With PBE+D3(BJ), we obtain for MoTiS4 (P-6m2, #187) (lattice fixed to that of ZrMoS4) a mean nearest-neighbour (NN) spacing of 2.444 Å and a Ti-site bond length averaged over the 6 nearest neighbours of 2.442 Å.
With DFT (PBEsol), we obtain for anatase titanium dioxide (biaxially strained by +1% in the (110) plane, cell otherwise fixed) a mean nearest-neighbour (NN) spacing of 1.942 Å, a shortest bond length from O to its first coordination sphere of 1.942 Å and a maximum first-shell bond length around oxygen of 1.993 Å.
With PBE+D3(BJ), we obtain for YSbTe4 (P-6m2, #187) (lattice fixed to that of BiSbTe4) a mean nearest-neighbour (NN) spacing of 3.041 Å and an Y-site bond length averaged over the 6 nearest neighbours of 3.009 Å.
With DFT (PBEsol), we obtain for Ba2ScNbO6 (C2/m) (on the lattice of Ba2NdNbO6) a mean nearest-neighbour (NN) spacing of 2.245 Å and a Sc-site bond length averaged over the 6 nearest neighbours of 2.204 Å.
With DFT (PBEsol), we obtain for WNbSi (P-62m, #189) (lattice fixed to that of NbMnSi) a mean nearest-neighbour (NN) spacing of 2.445 Å and a W-site bond length averaged over the 12 nearest neighbours of 2.672 Å.
With DFT (PBE), we obtain for a 2D slab of InScTe3 a mean nearest-neighbour (NN) spacing of 2.830 Å, a thickness d from the bottommost to the topmost atom of 7.267 Å, a lattice constant a of 4.339 Å and a first-shell ⟨d⟩ at the Te site of 2.907 Å.
Calculations on cubic perovskite potassium nickel trifluoride (Pm-3m, #221) (biaxially strained by +3% in the (001) plane, cell otherwise fixed) with DFT (PBE) yield a mean nearest-neighbour (NN) spacing of 2.231 Å, a shortest bond length from K to its first coordination sphere of 2.914 Å and a maximum first-shell bond length around potassium of 2.957 Å.
With DFT (PBE), we obtain for Au2ClBr (I4_1md, #109) (biaxially strained by -3.6% in the (001) plane, cell otherwise fixed) a mean nearest-neighbour (NN) spacing of 2.355 Å, a shortest bond length from Br to its first coordination sphere of 2.436 Å and a maximum first-shell bond length around bromine of 2.436 Å.